First-principles data

A freestanding sheet of MoS$_{2}$ was studied in GFN1-xTB (tight binding), where its calculated energy gap equals 1.2 eV. Within r²SCAN, TiRuSi(001) (Pnma) (14.5 Å slab) is found to have a calculated energy gap of 0.0 eV. Within r²SCAN, Pb8TeSSe6 (P2/m) is found to have a calculated energy gap of 0.6 eV. A freestanding sheet of Sn$_{2}$BiSb$_{3}$Te$_{8}$ (Cm) (2 layers thick) was studied in HSE06@PBE, where its calculated energy gap equals 0.6 eV. SnSi$_{2}$ (I4$_{1}$/amd) was studied in r²SCAN, where its calculated energy gap equals 0.2 eV. CsNbF$_{6}$(11$\bar{2}$0) (R$\bar{3}$) (12.0 Å slab) was studied in HSE06@PBE, where its calculated energy gap equals 8.1 eV. The (010) surface of Ti2Al2CN (Imm2) (6.2 Å film) was studied in PBEsol, where its calculated energy gap equals 0.0 eV. Measurements on HfTiO4 (orthorhombic, Pbcn) find an optical gap of 3.42 eV (nanostructure, nanocrystalline sputtered film, allowed indirect transition, optical transmission). Within PBEsol+U, HfTiO$_{4}$ (I4$_{1}$md) is found to have a calculated energy gap of 2.6 eV.